Simulation summary

When Cs2SbBr5 (space group Pnma) is calculated with HSE06, the calculated energy band gap is 2.79 eV.
When mullite-type SmMn2O5 is calculated with HSE06 (remark: 4f levels left out), the calculated energy band gap is 3.05 eV.